First-principles data

formula	symmetry	system	functional	remark	engineering tensile strain at peak stress [%]
ZnO	P63mc	wurtzite structure, in tension along [10-11], other stresses relaxed	RPBE	not checked against measurements	16.2
cubic cadmium selenide	No. 216	under uniaxial tension along [110], all other stress components relaxed	RPBE	not checked against measurements	27.5
Ti2AlC	P63/mmc	MAX-phase structure, in tension along [10-10], other stresses relaxed	RPBE	not checked against measurements; in r2SCAN an instability sets in before the peak	20